First-principles data

Q: What does r2SCAN give for Ag4 Si2 Sn2 Y3 in Immm?
A: The mean Bader charge on yttrium atoms is 1.69 e, the mean Bader charge on silver atoms is -0.61 e, the mean Bader charge on tin atoms is -0.39 e and the mean Bader charge on silicon atoms is -0.93 e.

Task: estimate the r2SCAN result for 2H delafossite copper indium oxide.
Answer: mean Bader charge on copper atoms 0.57 e, mean Bader charge on indium atoms 1.96 e and mean Bader charge on oxygen atoms -1.27 e

Task: estimate the r2SCAN result for As8 Ni3 Rh1 in P2/m.
Answer: mean Bader charge on nickel atoms 0.09 e, mean Bader charge on rhodium atoms -0.16 e and mean Bader charge on arsenic atoms -0.02 e

Q: What does r2SCAN give for Cr1 Fe2 Pt8 in C2/m?
A: The mean Bader charge on chromium atoms is 1.18 e, the mean Bader charge on iron atoms is 0.96 e and the mean Bader charge on platinum atoms is -0.39 e.